Calculated properties

orthorhombic Pbca (antipolar) ZrO₂ doped with Nb at a 12.5% cation-site fraction, charge balanced by cation vacancies at a 3.12% cation-site fraction, stress-free, one quasi-random Zr27Nb4O64 cell | r2SCAN+rVV10 | mean atomic charge of Nb from Bader analysis: 2.86 e | mean atomic charge of Zr from Bader analysis: 2.69 e | mean atomic charge of O from Bader analysis: -1.31 e
monoclinic HfO₂ of space group P21/c doped with Nb at a 12.5% cation-site fraction and N at a 6.25% anion-site fraction, stress-free, one quasi-random Hf28Nb4O60N4 cell | r2SCAN+rVV10 | mean atomic charge of Nb from Bader analysis: 2.76 e | mean atomic charge of Hf from Bader analysis: 2.71 e | mean atomic charge of O from Bader analysis: -1.34 e | mean atomic charge of N from Bader analysis: -1.59 e
NbAl3 (I4/mmm) | r2SCAN | ⟨q_Bader⟩ (Nb): -0.70 e | ⟨q_Bader⟩ (Al): 0.23 e
tetragonal (P42/nmc) ZrO2 with Nb on 6.25% of the cation sites and N on 3.12% of the anion sites, stress-free, one quasi-random Zr30Nb2O62N2 cell | r2SCAN+rVV10 | mean atomic charge of Nb from Bader analysis: 2.73 e | mean atomic charge of Zr from Bader analysis: 2.69 e | mean atomic charge of O from Bader analysis: -1.34 e | mean atomic charge of N from Bader analysis: -1.55 e
antipolar o-Hf₀.₅Zr₀.₅O₂ (Pbca) doped with 6.25 cat.% Nb and with N on 3.12% of the anion sites, stress-free, one quasi-random Hf15Zr15Nb2O62N2 cell | r2SCAN+rVV10 | mean atomic charge of Nb from Bader analysis: 2.79 e | mean atomic charge of Hf from Bader analysis: 2.73 e | mean atomic charge of Zr from Bader analysis: 2.68 e | mean atomic charge of N from Bader analysis: -1.58 e | mean atomic charge of O from Bader analysis: -1.35 e
monoclinic Hf₀.₅Zr₀.₅O₂ of space group P21/c doped with Nb at a 12.5% cation-site fraction and N at a 6.25% anion-site fraction, stress-free, one quasi-random Hf14Zr14Nb4O60N4 cell | r2SCAN+rVV10 | mean atomic charge of Nb from Bader analysis: 2.76 e | mean atomic charge of Hf from Bader analysis: 2.71 e | mean atomic charge of Zr from Bader analysis: 2.67 e | mean atomic charge of O from Bader analysis: -1.33 e | mean atomic charge of N from Bader analysis: -1.57 e